- Lu3ScCo2 [Fd-3m]: GGA-PBE heat of formation -0.17 eV atom⁻¹
- CuPt-ordered InAlP2 [R3m], +1.5% uniaxial strain along [11-20]: GGA-PBE average transverse strain -0.386 %